Calculated properties

| compound | symmetry | case | functional | surface energy [J/m²] |
|---|---|---|---|---|
| (11-20)-oriented CdHgSSe surface | R3m, No. 160 | 8.5 Å film | PET-OMat-S+D3(BJ) (machine-learned potential) | 0.4 |